Calculated properties

1. amorphous Al2O3 with 7.2 OH per nm², dichlorodimethylsilane adsorbed, 1.11 nm² cell: r2SCAN+rVV10 (remark: one patch of a glass that a learned potential made; the slab has a lower form) shortest distance from the molecule's Si to the surface's O 1.75 Å, shortest distance from the molecule's Cl to the surface's H 1.99 Å, elongation of the molecule's most stretched Si-Cl bond on adsorption 16 %, net Bader charge of the adsorbed molecule 0.08 e